Simulation summary

NH3 adsorbed on fluorinated bixbyite In2O3(111), with 10.1 F per nm², coverage 0.56 per nm², intact by r2SCAN+rVV10 (remark: one of several forms of this termination; a bond of the surface opens) => shortest bond from adsorbate N to surface In 2.20 Å, shortest hydrogen bond (N-H···F, from the adsorbate's H to the acceptor) 1.83 Å, largest change in N-H bond length on adsorption 0.017 Å